{"compound": "MnCoPd₂Ni₈", "space_group": "P-1", "method": "r2SCAN", "remark": "doubtful: it includes the strain energy of another functional's geometry", "mixing energy relative to CoPdNi₄ and MnPdNi₄ in the C2/m structure [meV/atom]": -6.545}